Calculated properties

With hybrid DFT (HSE06), we obtain for a neutral Al vacancy (V_Al) in hexagonal Ta₂CoAl₃ (space group P6₃/mmc, hexagonal) (relative to the pure elements, supercell of 36 atoms) (remark: doubtful: it includes the strain energy of another functional's geometry) an E_form of 3.39 eV.
With hybrid DFT (HSE06), we obtain for neutral Ga on the In site (Ga_In) in orthorhombic ordered In₀.₅Ga₀.₅S₀.₅Se₀.₅ (space group Pmn2₁, orthorhombic) (relative to the pure elements, supercell of 32 atoms) (remark: doubtful: it includes the strain energy of another functional's geometry) an E_form of -0.02 eV.
With DFT-PBEsol, we obtain for neutral Ga on the Sc site (Ga_Sc) in tetragonal Sc₂CuGa₂ (space group P4/mbm, tetragonal) (relative to the pure elements, supercell of 30 atoms) an E_form of 1.41 eV.
Calculations on the neutral Sr self-interstitial (Srᵢ) in trigonal NaSrCuF₆ (space group P312, trigonal) (relative to the pure elements, supercell of 27 atoms) with hybrid DFT (HSE06) (remark: doubtful: it includes the strain energy of another functional's geometry) yield an E_form of -8.87 eV.
With hybrid DFT (HSE06), we obtain for a neutral Ga vacancy (V_Ga) (site 1 of 2) in orthorhombic Ga₂NAs (space group Pmc2₁, orthorhombic) (relative to the pure elements, supercell of 32 atoms) (remark: doubtful: it includes the strain energy of another functional's geometry) an E_form of 2.88 eV.
With DFT-PBEsol, we obtain for a neutral Cu interstitial defect (Cuᵢ) in trigonal AuAgF₆ (space group P312, trigonal) (relative to the pure elements, supercell of 24 atoms) an E_form of -1.37 eV.
Calculations on a neutral Se vacancy (V_Se) (site 3 of 3) in hexagonal TaWSe₃Te (space group P6̄m2, hexagonal) (relative to the pure elements, supercell of 36 atoms) with hybrid DFT (HSE06) (remark: doubtful: it includes the strain energy of another functional's geometry) yield an E_form of 3.86 eV.
Calculations on a neutral Ga vacancy (V_Ga) in trigonal LaCuGa (space group P31m, trigonal) (relative to the pure elements, supercell of 27 atoms) with PET-OMat-S (machine-learned potential) yield an E_form of 1.59 eV.
With rev-vdW-DF2, we obtain for a neutral W-on-Ru antisite in NbWRuCo5 (space group Pmm2) (32-atom cell, from the pure elements) (remark: doubtful: it includes the strain energy of another functional's geometry) an E_form of 0.75 eV.
With DFT-PBEsol, we obtain for a neutral Pd vacancy (V_Pd) (next to 4 Au and 8 Pd) in tetragonal PtPd₆Au (space group P4/mmm, tetragonal) (relative to the pure elements, supercell of 32 atoms) an E_form of 1.14 eV.
Calculations on a neutral Ge vacancy (site 3 of 15) in Ge15C (space group P1) (32-atom cell, Ge-rich) with SOGGA11 (remark: doubtful: it includes the strain energy of another functional's geometry) yield an E_form of 1.66 eV.
Calculations on a neutral Ba vacancy in Ba4ScBi3O12 (space group Im-3m) (40-atom cell, from the pure elements) with hybrid DFT (HSE06) (remark: doubtful: it includes the strain energy of another functional's geometry) yield an E_form of 6.16 eV.
With PET-OMat-S (machine-learned potential), we obtain for neutral Fe on the Si site (Fe_Si) in tetragonal LaMnFeSi₂ (space group I4̄m2, tetragonal) (relative to the pure elements, supercell of 25 atoms) an E_form of 2.20 eV.
Calculations on neutral Ga on the In site (Ga_In) in triclinic InGaTe₃ (space group P1, triclinic) (relative to the pure elements, supercell of 30 atoms) with PBEsol+D3 (remark: doubtful: it includes the strain energy of another functional's geometry) yield an E_form of 0.12 eV.
With DFT (r2SCAN), we obtain for a neutral Cu vacancy (V_Cu) in orthorhombic ScCuB (space group Cmcm, orthorhombic) (relative to the pure elements, supercell of 30 atoms) an E_form of 1.18 eV.
Calculations on a neutral Ga vacancy (V_Ga) (site 2 of 4) in triclinic Ga₄Al₂AsSb₅ (space group P1, triclinic) (relative to the pure elements, supercell of 36 atoms) with DFT (r2SCAN) (remark: doubtful) yield an E_form of 2.73 eV.